Simulation summary

Cs2Ag2GeS4 in Pccm, No. 49 | DFT-r2SCAN | theoretical Eg: 1.95 eV
CsLaBe4N4(001) surface in P4/nbm, No. 125, alternative termination | r2SCAN+rVV10 (remark: may be polar) | surface energy: 0.97 J m⁻²
CHA zeolite SiO2 containing 3 –CF2– linkages | r2SCAN-D4 | bulk modulus: 37.5 GPa | density: 1.80 g/cm^3
antiperovskite La3InO in Pm-3m, (111) surface | DFT-PBE | surface energy: 0.91 J m⁻²
SrNi2Si2 in I4/mmm, (001) surface, no spin | DFT-r2SCAN | workfunction: 1.43 eV
NbS2 (niobium disulfide) in R3m, No. 160 | DFT-PBE | mean atomic volume: 22.2 A^3/atom
YPd2Bi in Fm-3m | r2SCAN+rVV10 | E_f: -0.78 eV atom⁻¹
LiMg3 in P63/mmc | DFT-r2SCAN | mean atomic volume: 21.5 A^3/atom
BaTaSbO5 in Pnma, No. 62 | DFT-r2SCAN | theoretical Eg: 3.02 eV
VW6Mo2As in P4/nmm, No. 129 | DFT-r2SCAN | density: 15.04 g/cm^3 | decomposition energy (negative if stable): 50 meV per atom | cohesive energy Ec: 6.75 eV atom⁻¹ | DOS at EF: 0.40 per eV per atom
K3Bi4Te8 in P-3m1, (01-13) surface | DFT-r2SCAN | surface energy: 0.20 J m⁻²
LiCN in Pnma, (110) surface | r2SCAN+rVV10 | surface energy: 0.30 J m⁻²
Li-doped ZnSe (10^16.89 cm⁻³) grown at 1000 °C with an anion share of 0.31 | VASP (PBEsol) | log10 p (cm^-3): 16.75 | EA − EV: 0.0820 eV | log₁₀(solubility/cm⁻³): 20.82 | supersaturation of the dopant: -0.954 eV
MnPtSb(110) surface in F-43m, No. 216 | RPBE | RPBE-calculated hydrogen adsorption energy ΔE_H*: -0.10 eV | RPBE-calculated adsorption energy E_ads for CO: -0.71 eV | RPBE adsorption energy difference ΔE_H − ΔE_CO: 0.61 eV
Pd7Sb(111) surface in Fm-3m, No. 225 | RPBE | RPBE-calculated carbon adsorption energy ΔE_C*: 2.38 eV
Mg2Au3TaO6 in C2/m, No. 12 | DFT-r2SCAN | mean atomic volume: 12.9 A^3/atom
NbPt5Si in P4/mmm | DFT-r2SCAN | mean atomic volume: 15.6 A^3/atom
Li2Er8H8S9 in R-3m, (0001) surface | DFT-r2SCAN (remark: 4f levels left out) | E_vac − E_VBM (semilocal DFT): 3.08 eV | electron affinity at the semilocal level: 0.89 eV
KPt2Si in P-3m1, No. 164 | DFT-r2SCAN | E_f: -0.40 eV atom⁻¹
ScHfF7 in P42mc | DFT-r2SCAN | E_f: -4.10 eV atom⁻¹
Si(111) terminated with 2/3 CH3 and 1/3 As under −3% strain | VASP (PBE) | E_grafting: 0.0221 eV per site | E_vac − E_CBM: 3.53 eV
H|Si1Ge1|H at −1.5% strain with 24.5×10¹² holes per cm² | DFT-r2SCAN | Stark-induced change in the band gap: -66 meV
Ca(PF6)2 (calcium hexafluorophosphate) in R-3, No. 148 | DFT-r2SCAN | E_f: -3.09 eV atom⁻¹
ZrAs2O7 (zirconium pyroarsenate) in C2/c, No. 15 | r2SCAN, harmonic | r2SCAN wavenumber of the lowest Γ-point optical phonon (negative when imaginary): 21 cm^-1 | r2SCAN frequency of the highest-lying Γ phonon before the LO-TO correction: 986 cm^-1 | lowest cell-doubling phonon frequency (r2SCAN, negative if imaginary): -21 cm^-1 | largest imaginary phonon frequency (r2SCAN, given as negative, 0 if none): -21 cm^-1 | highest frequency in the r²SCAN phonon dispersion: 1033 cm^-1